DFT results

When orthorhombic P(010) covered by cubic Pd3Sn(110) is calculated with r2SCAN+rVV10, the shortest interatomic distance across the interface is 2.33 angstrom and the interfacial dipole energy is -0.246 eV. We ran r2SCAN+rVV10 with HSE06 band edges on a film of hexagonal Ti2InN(0001) on trigonal Li2CeN2(0001) (remark: this method failed a lab check: a barrier's change between two metals on one substrate) and found that its n-type barrier height is 2.21 eV and its p-type barrier height is 0.473 eV. When a film of fcc Cu(110) on orthorhombic SnWO4(010) is calculated with r2SCAN+rVV10 with HSE06 band edges (remark: this method failed a lab check: a barrier's change between two metals on one substrate), the n-type barrier height is 0.264 eV and the p-type barrier height is 1.51 eV. When P31c Ge3N4(10-10) on P-3m1 CaZn2As2(10-11) is calculated with r2SCAN+rVV10, the W_sep is 1.60 J/m², the shortest interatomic distance across the interface is 1.89 angstrom and the interfacial dipole energy is 0.506 eV. We ran r²SCAN on the interface between a-Zn0.8B0.2O1.1 and GaN (remark: a learned potential made the glass) and found that its dielectric layer mass density is 4.58 g/cm³ and its insulator's high-frequency relative permittivity ε_∞ is 3.41. We ran r2SCAN+rVV10 on Fm-3m TiN(100) on Fm-3m Rb2O(100) (remark: this method failed a lab check: work of separation) and found that its W_sep is 0.312 J/m². We ran r2SCAN+rVV10 with HSE06 band edges on the orthorhombic AlInN2(010) [wurtzite (10-10)]/tetragonal Bi2O2Se(112) interface, lattice match 2 and found that its E_v(AlInN2) - E_v(Bi2O2Se) is -1.11 eV and its E_c(AlInN2) - E_c(Bi2O2Se) is 0.458 eV. We ran r2SCAN+rVV10 with HSE06 band edges on the cubic VFeSb(110)/cubic GaAs(110) interface and found that its E_v(VFeSb) - E_v(GaAs) is 0.354 eV and its E_c(VFeSb) - E_c(GaAs) is 0.493 eV. We ran r2SCAN+rVV10 with HSE06 band edges on the cubic GaP(111)B/hexagonal Si3N4(0001) interface and found that its E_v(GaP) - E_v(Si3N4) is 1.07 eV and its E_c(GaP) - E_c(Si3N4) is -2.51 eV. When Cr(110) on top of rock salt-type VC(001) is calculated with r2SCAN+rVV10, the W_sep is 3.40 J/m², the work of adhesion (limited to the metal's work of cohesion) is 3.40 J/m², the contact angle (CA) is 85.1 ° and the equilibrium interfacial distance d_0 is 1.52 angstrom. We ran HSE on ordered In0.25Al0.75Sb (No. 215) and found that its electron complexity factor (HSE06) is 1.1, its HSE06 conduction-band effective mass in the light-mass direction is 0.30 m0, its HSE06 electron effective mass along the heaviest direction is 0.30 m0, its minimum vertical separation between the two lowest conduction bands near the CBM (HSE06) is 0.22 eV, its assured HSE06 conduction-band complexity factor is 0.7 and its assured DOS mass m_d* for electrons from HSE06 is 0.16 m0. We ran r2SCAN+rVV10 on rhombohedral RbLuS2(0001) covered by hexagonal BN(0001) and found that its W_sep is 0.185 J/m², its shortest interatomic distance across the interface is 3.37 angstrom and its interfacial dipole energy is 0.201 eV. We ran r2SCAN+rVV10 on tetragonal ThOSe(001) covered by cubic ScSb(100), lattice match 2 and found that its shortest interatomic distance across the interface is 3.22 angstrom and its interfacial dipole energy is -0.562 eV. When I4/mcm TlSe(100) on Fd-3m Ge(111) is calculated with r2SCAN+rVV10 with HSE06 band edges, the E_v(TlSe) - E_v(Ge) is -0.437 eV and the E_c(TlSe) - E_c(Ge) is -0.585 eV. We ran r2SCAN+rVV10 with HSE06 band edges on I41/a HfGeO4(001) on Fm-3m BaS(100) and found that its E_v(HfGeO4) - E_v(BaS) is -2.73 eV and its E_c(HfGeO4) - E_c(BaS) is 0.452 eV. We ran r2SCAN+rVV10 on tetragonal InGaP2(100) [zincblende (110)] covered by cubic BAs(110) and found that its W_sep is 1.68 J/m², its shortest interatomic distance across the interface is 1.92 angstrom and its interfacial dipole energy is 0.370 eV. We ran r²SCAN on Zr5YN6 (No. 164) and found that its formation energy is -1.95 eV/atom. We ran r2SCAN+rVV10 on hexagonal LaSeF(0001) covered by tetragonal CuAl2(110) and found that its shortest interatomic distance across the interface is 2.46 angstrom and its interfacial dipole energy is -0.0319 eV. We ran r2SCAN+rVV10 on I-4 ZnGa2Se4(100) on P63mc ZnO(11-20) and found that its W_sep is 0.372 J/m², its shortest interatomic distance across the interface is 2.60 angstrom and its interfacial dipole energy is -0.921 eV. When a WSeTe/MoxW1−xSe2 (x = 0.5) van der Waals heterostructure is calculated with r2SCAN+rVV10 with HSE06 band edges, the E_c(WSeTe) - E_c(Mo0.5W0.5Se2) is 0.452 eV. In the lab, NaH3Se2O6 (P21/c) shows a formation enthalpy of -1316.6 kJ/mol (single crystal, 298.15 K, solution/reaction calorimetry). When NaH3Se2O6 (No. 14) is calculated with r2SCAN+rVV10, the formation energy is -1.11 eV/atom. When the TiN(100)/monolayer WSSe (S side down) junction is calculated with r2SCAN+rVV10 with HSE06 band edges (remark: this method failed a lab check: a barrier's change between two contacts, against spectra), the n-type barrier height is 0.133 eV and the p-type barrier height is 1.80 eV. When the β-Al1.25In0.25Ga0.5O3/β-AlInxGa1−xO3 (x = 0.25) heterojunction grown on β-Al1.25In0.25Ga0.5O3(001) is calculated with a dielectric-dependent hybrid+SOC (remark: this method failed a lab check: barrier for holes), the E_v(β-Al1.25In0.25Ga0.5O3) - E_v(β-AlIn0.25Ga0.75O3) is -0.0585 eV. We ran r2SCAN+rVV10 with HSE06 band edges on the cubic GaP(110)/orthorhombic Sb2S3(101) interface, lattice match 2 and found that its E_v(GaP) - E_v(Sb2S3) is 0.541 eV and its E_c(GaP) - E_c(Sb2S3) is 0.969 eV.